First-principles data

Within HISS+SOC, HfZrPd2Ge2 (Pmn21) is found to have a ΔE_mix vs. Pnma ZrPdGe and Pnma HfPdGe of -0.482 meV per atom.